Calculated properties

amorphous InGaZnO4, Ga atom (bonded to 6 O; 3.82 Å from the defect) at interstitial H (charge -1; as a hydroxyl; nearest metals Ga at 2.3 Å, Ga at 2.4 Å, Ga at 2.7 Å, Zn at 2.7 Å and Zn at 2.7 Å) by r²SCAN (remark: not checked against measurements; a learned potential made the glass; the structure isn't a minimum in HSE06; it may ionize in a larger cell; metals trap two of the electrons, and in HSE06 such forms are almost never as stable as charge +1; includes a lasting rearrangement of the glass; without the cell's charged background, about 0.2 eV higher per unit of positive charge; with the core hole its sign may differ) -> Ga 1s BE shift (initial state only) vs. mean Ga BE of the defect-free film 0.06 eV, initial-state chemical shift of the Ga 1s XPS binding energy from the same atom's defect-free value -0.09 eV
amorphous SiO2 with 4.1 OH per nm², reaction [C2H3O2]* + Ru(dmbd)(CO)3 → [C2H3O2]Ru(dmbd)(CO)2* + CO (Ru(dmbd)(CO)3 = tricarbonyl(2,3-dimethylbutadiene)ruthenium) at a full inhibitor layer of acetic acid (bound by AcOH + OH* → C2H3O2* + H2O; 3.4 per nm²), less one molecule per cell,, 1.45 nm² cell, gas at 10 Pa by transition-state theory on optB88-vdW//r2SCAN+rVV10 (remark: not checked against measurements; one patch of a glass that a learned potential made; the slab has a lower form; with estimated vibrations) -> Arrhenius activation energy for product desorption into the gas phase at 250 °C 0.23 eV, 250 °C desorption rate constant of the gaseous product, as log10(k/s⁻¹) 10.6